amorphous Ta2O5 with 4.7 OH per nm², tricarbonyl(trimethylenemethane)ruthenium adsorbed on a full inhibitor layer of aniline (bound by aniline + OH* → C6H6N* + H2O; 3.9 per nm²), less one molecule per cell,, 1.27 nm² cell | transition-state theory on optB88-vdW//r2SCAN+rVV10 (remark: not checked against measurements; one patch of a glass that a learned potential made; the slab has a lower form; with estimated vibrations) | Arrhenius activation energy of molecular desorption (250 °C) 0.66 eV | log10 of the rate constant of molecular desorption in s⁻¹ (150 °C) 9.7 | log10 of the rate constant of molecular desorption in s⁻¹ (250 °C) 11.2 | log10 of the rate constant of molecular desorption in s⁻¹ (350 °C) 12.2
amorphous SiO2 with 4.1 OH per nm², H2O adsorbed on a full inhibitor layer of methanesulfonic acid (bound by MeSO3H + OH* → CH3SO3* + H2O; 3.4 per nm²), 1.45 nm² cell | transition-state theory on optB88-vdW//r2SCAN+rVV10 (remark: r2SCAN+rVV10 missed its lab check on layers' densities and losses; one patch of a glass that a learned potential made; the slab has a lower form) | Arrhenius activation energy of molecular desorption (250 °C) 0.52 eV | log10 of the rate constant of molecular desorption in s⁻¹ (150 °C) 9.1 | log10 of the rate constant of molecular desorption in s⁻¹ (250 °C) 10.3 | log10 of the rate constant of molecular desorption in s⁻¹ (350 °C) 11.1 | log10 of the rate constant of molecular desorption in s⁻¹ (450 °C) 11.6
amorphous Al2O3 with 7.2 OH per nm², dicarbonyl(methylcyclopentadienyl)(nitrosyl)molybdenum adsorbed on a full inhibitor layer of bis(dimethylamino)dimethylsilane (bound by SiMe2(NMe2)2 + H* → SiC4H12N* + C2H7N; 1.8 per nm²), 1.11 nm² cell | transition-state theory on HSE06-D3(BJ)//r2SCAN+rVV10 (remark: not checked against measurements; one patch of a glass that a learned potential made; the slab has a lower form; with estimated vibrations) | Arrhenius activation energy of molecular desorption (250 °C) 0.56 eV | log10 of the rate constant of molecular desorption in s⁻¹ (150 °C) 11.2 | log10 of the rate constant of molecular desorption in s⁻¹ (250 °C) 12.5
clean Ru(0001), (1-ethyl-1,4-cyclohexadiene)(ethylbenzene)ruthenium adsorbed on a full inhibitor layer of pyridine (bound by pyridine → pyridine*; 2.5 per nm²), less one molecule per cell,, 1.57 nm² supercell | transition-state theory on rev-vdW-DF2//r2SCAN+rVV10 (remark: not checked against measurements; with estimated vibrations) | Arrhenius activation energy of molecular desorption (250 °C) 1.33 eV | log10 of the rate constant of molecular desorption in s⁻¹ (150 °C) 2.8 | log10 of the rate constant of molecular desorption in s⁻¹ (250 °C) 5.8 | log10 of the rate constant of molecular desorption in s⁻¹ (350 °C) 7.8
amorphous Si<sub>3</sub>N<sub>4</sub> with 4.3×10¹⁴ cm⁻² NH<sub>2</sub> and 4.3×10¹⁴ cm⁻² NH, butyltrihydroxysilane adsorbed, 1.16 nm² supercell | transition-state theory on HSE06-D3(BJ)//r2SCAN+rVV10 (remark: not checked against measurements; one patch of a glass that a learned potential made; the slab has a lower form) | Arrhenius activation energy of molecular desorption (250 °C) 1.44 eV | log10 of the rate constant of molecular desorption in s⁻¹ (150 °C) 3.0 | log10 of the rate constant of molecular desorption in s⁻¹ (250 °C) 6.3 | log10 of the rate constant of molecular desorption in s⁻¹ (350 °C) 8.5 | log10 of the rate constant of molecular desorption in s⁻¹ (450 °C) 10.1
amorphous TiO2 with 4.1 OH per nm², bis(ethylcyclopentadienyl)ruthenium adsorbed on a full inhibitor layer of ethanol (bound by EtOH + OH* → C2H5O* + H2O; 4.1 per nm²), 1.46 nm² cell | transition-state theory on r2SCAN+rVV10 (remark: not checked against measurements; one patch of a glass that a learned potential made; with estimated vibrations) | Arrhenius activation energy of molecular desorption (250 °C) 0.64 eV | log10 of the prefactor of molecular desorption in s⁻¹ (250 °C) 18.2 | log10 of the rate constant of molecular desorption in s⁻¹ (150 °C) 10.6 | log10 of the rate constant of molecular desorption in s⁻¹ (250 °C) 12.1 | log10 of the rate constant of molecular desorption in s⁻¹ (350 °C) 13.1
a-HfO<sub>2</sub> (6.7 OH/nm²), tetrakis(dimethylamido)hafnium adsorbed on a full inhibitor layer of hexanethiol (bound by HexSH + OH* → C6H13S* + H2O; 4.2 per nm²), less one molecule per cell,, 1.19 nm² supercell | transition-state theory on optB88-vdW//r2SCAN+rVV10 (remark: not checked against measurements; one patch of a glass that a learned potential made; the reference layer relaxed to a lower form; with estimated vibrations) | Arrhenius activation energy of molecular desorption (250 °C) 0.99 eV | log10 of the rate constant of molecular desorption in s⁻¹ (150 °C) 7.3 | log10 of the rate constant of molecular desorption in s⁻¹ (250 °C) 9.6 | log10 of the rate constant of molecular desorption in s⁻¹ (350 °C) 11.1
clean TiN(100) surface, TiCl4 adsorbed on a full inhibitor layer of butanethiol (bound by BuSH → C4H9S* + ½ H2; 5.6 per nm²), less one molecule per cell,, 1.78 nm² supercell | transition-state theory on r2SCAN+rVV10 (remark: not checked against measurements; its electronic state is in doubt; the reference layer relaxed to a lower form; with estimated vibrations) | Arrhenius activation energy of molecular desorption (250 °C) 0.35 eV | log10 of the prefactor of molecular desorption in s⁻¹ (250 °C) 16.2 | log10 of the rate constant of molecular desorption in s⁻¹ (150 °C) 12.0 | log10 of the rate constant of molecular desorption in s⁻¹ (250 °C) 12.9